Simulation summary

Formula & Space group & Theory & N(E) within ~0.4 eV of E_F [states/eV per atom] & Electron spin polarization in an energy window around E_F [%] & max. atomic spin moment m_s [μB] \\
\hline
Fe1 W1 & Pm-3m & SCAN & 0.673 & 37.36 & 2.106 \\